{"formula": "HfZrCN", "sg": "P4/mmm", "case": "(110) surface, 6.9 Å film", "xc": "DFT (PBEsol)", "work function [eV]": 2.99}